First-principles data

compound & system & theory & remark & F···In distance in the product between the atoms meant to bond [Å] & length of the newly formed C-O bond in the product [Å] \\
\hline
(111)-oriented bixbyite In$_{2}$O$_{3}$ with a clean surface & ligand transfer O* + CF4 → O-CF3* + F*, which hands F to a top In atom (originally bonded to 5 O), 1.78 nm² cell & r2SCAN+rVV10 & the ligand ends on another atom & 3.68 & 1.33 \\